Simulation summary

In6 N8 Sn1 Zn1 (P-42m) by DFT-r2SCAN => volume 15.1 Å³ per atom
Al1 Li1 O4 Zn2 (I-42m) by r2SCAN+D4 => volume 10.8 Å³ per atom